DFT results

When the (11-20) face of hexagonal Sr2NiCuP2 in P-6m2 (9.9 Å thick) is calculated with AM05, the workfunction is 2.83 eV. When the (010) face of orthorhombic Ti6CoCu5 in Cmm2 (12.9 Å thick) is calculated with optPBE-vdW, the workfunction is 4.38 eV. We ran DFT (r2SCAN) on the (001) surface of Ni3Si4 in C2/m (13.5 Å film) and found that its workfunction is 4.48 eV. We ran DFT-PBEsol on the (11-20) face of rhombohedral In5Te2SeS2 in R-3m (8.3 Å thick) and found that its workfunction is 4.26 eV.